We ran r2SCAN on Rh6PdPt (P4/mmm) and found that its Rh–Pt nearest-neighbor distance is 2.70 Å, its d_NN(Rh–Rh) is 2.70 Å and its Rh–Pd nearest-neighbor distance is 2.71 Å.
When Sc2Ni3Sn2 (R3m) is calculated with r2SCAN, the Sc–Ni nearest-neighbor distance is 2.63 Å and the Ni–Sn nearest-neighbor distance is 2.64 Å.
When Ti2CoB2 (P4/mbm) is calculated with r2SCAN, the d_NN(B–B) is 1.76 Å, the Co–B nearest-neighbor distance is 2.33 Å and the Ti–B nearest-neighbor distance is 2.33 Å.
We ran r2SCAN on KScHBP2O9 (P-1) and found that its H–O nearest-neighbor distance is 0.97 Å, its B–O nearest-neighbor distance is 1.45 Å, its P–O nearest-neighbor distance is 1.51 Å, its Sc–O nearest-neighbor distance is 2.06 Å and its K–O nearest-neighbor distance is 2.82 Å.
We ran r2SCAN on Y4Fe3In16 (P4/mmm) and found that its Fe–In nearest-neighbor distance is 2.57 Å, its d_NN(In–In) is 2.94 Å and its Y–In nearest-neighbor distance is 3.27 Å.
When Y2Zn3 (Fdd2) is calculated with r2SCAN, the d_NN(Zn–Zn) is 2.55 Å and the Y–Zn nearest-neighbor distance is 3.00 Å.
When Ba2PbWO6 (C2/m) is calculated with r2SCAN, the W–O nearest-neighbor distance is 1.93 Å, the Pb–O nearest-neighbor distance is 2.48 Å and the Ba–O nearest-neighbor distance is 2.67 Å.
We ran r2SCAN on Sr2GaZrS5 (Cmc21) and found that its Ga–S nearest-neighbor distance is 2.22 Å, its Zr–S nearest-neighbor distance is 2.48 Å and its Sr–S nearest-neighbor distance is 2.98 Å.
When Pa2IrS6 (P21/c) is calculated with r2SCAN, the Ir–S nearest-neighbor distance is 2.38 Å and the Pa–S nearest-neighbor distance is 2.65 Å.
When Sr3Pd4Sb4 (Pmmm) is calculated with r²SCAN+rVV10, the Pd–Sb nearest-neighbor distance is 2.57 Å, the Sr–Sb nearest-neighbor distance is 3.39 Å and the Sr–Pd nearest-neighbor distance is 3.41 Å.
When ordered AgTe0.5SeS0.5 (Cmc21) is calculated with r²SCAN+rVV10, the Te–S nearest-neighbor distance is 2.40 Å, the Ag–S nearest-neighbor distance is 2.49 Å and the Te–Se nearest-neighbor distance is 2.52 Å.
When VNi15In4 (P4/mmm) is calculated with r2SCAN, the d_NN(Ni–Ni) is 2.45 Å, the V–Ni nearest-neighbor distance is 2.45 Å and the Ni–In nearest-neighbor distance is 2.59 Å.
We ran r2SCAN on Ba3CrPu2O9 (P-3m1) and found that its Cr–O nearest-neighbor distance is 2.02 Å, its Pu–O nearest-neighbor distance is 2.15 Å and its Ba–O nearest-neighbor distance is 2.93 Å.
When Zr5ZnAl4 (P4/mmm) is calculated with r2SCAN, the Zr–Zn nearest-neighbor distance is 2.92 Å and the Zr–Al nearest-neighbor distance is 2.98 Å.
We ran r²SCAN+rVV10 on KGe2SbBr8 (P-1) and found that its Ge–Br nearest-neighbor distance is 2.47 Å, its Sb–Br nearest-neighbor distance is 2.79 Å and its K–Br nearest-neighbor distance is 3.16 Å.
When La3Ag2Zn7 (R-3m) is calculated with r2SCAN, the Ag–Zn nearest-neighbor distance is 2.71 Å, the d_NN(Zn–Zn) is 2.78 Å, the La–Ag nearest-neighbor distance is 3.21 Å and the La–Zn nearest-neighbor distance is 3.26 Å.
We ran r²SCAN+rVV10 on La4N2Te3 (C2/m) and found that its La–N nearest-neighbor distance is 2.20 Å and its La–Te nearest-neighbor distance is 3.19 Å.
We ran r²SCAN+U on Cr2O3F (Imma) and found that its Cr–O nearest-neighbor distance is 1.83 Å and its Cr–F nearest-neighbor distance is 1.97 Å.
We ran r2SCAN on ordered MgTa0.75Nb0.25N2 (R-3m) and found that its Ta–N nearest-neighbor distance is 2.16 Å, its Mg–N nearest-neighbor distance is 2.18 Å and its Nb–N nearest-neighbor distance is 2.18 Å.
We ran r²SCAN+rVV10 on C10H10N4O3 (C2) and found that its H–O nearest-neighbor distance is 0.98 Å, its H–N nearest-neighbor distance is 1.03 Å, its C–H nearest-neighbor distance is 1.08 Å, its C–O nearest-neighbor distance is 1.24 Å, its C–N nearest-neighbor distance is 1.29 Å and its d_NN(N–N) is 1.36 Å.
When NiRh3Ga2 (P4/mmm) is calculated with r2SCAN, the Rh–Ga nearest-neighbor distance is 2.55 Å and the Ni–Rh nearest-neighbor distance is 2.57 Å.
We ran r2SCAN on Sc2PdSi2 (C2/m) and found that its d_NN(Si–Si) is 2.35 Å, its Pd–Si nearest-neighbor distance is 2.41 Å and its Sc–Si nearest-neighbor distance is 2.77 Å.
We ran r2SCAN on NdAuGe (P63mc) and found that its Au–Ge nearest-neighbor distance is 2.59 Å and its Nd–Ge nearest-neighbor distance is 3.12 Å.
When ZrNbAu2Ge4 (P4mm) is calculated with r2SCAN, the d_NN(Au–Au) is 2.71 Å, the d_NN(Ge–Ge) is 2.71 Å, the Au–Ge nearest-neighbor distance is 2.75 Å, the Nb–Ge nearest-neighbor distance is 2.79 Å and the Zr–Ge nearest-neighbor distance is 2.80 Å.